DFT results

## Pr2ScGaO6 [P21/c], U: 5, valence: 3
r²SCAN+U, with Pr³⁺ and U = 5 eV results
position of the highest filled 4f level by r2SCAN+U: -1.3 eV
position of the lowest empty 4f level by r2SCAN+U: 4.5 eV

## Sm₃Au₃Sb₄ [I-43d], U: 8, valence: 3
r²SCAN+U, with Sm³⁺ and U = 8 eV results
position of the highest filled 4f level by r2SCAN+U: -8.1 eV
position of the lowest empty 4f level by r2SCAN+U: 1.0 eV

## Ca2DyTaO6 [Pc], U: 5, valence: 3
r²SCAN+U, with Dy³⁺ and U = 5 eV results
position of the highest filled 4f level by r2SCAN+U: -1.4 eV
position of the lowest empty 4f level by r2SCAN+U: 4.8 eV

## CsTbTeCl₂ [Pnma], U: 5, valence: 3
r²SCAN+U, with Tb³⁺ and U = 5 eV results
position of the highest filled 4f level by r2SCAN+U: -3.4 eV
position of the lowest empty 4f level by r2SCAN+U: 2.8 eV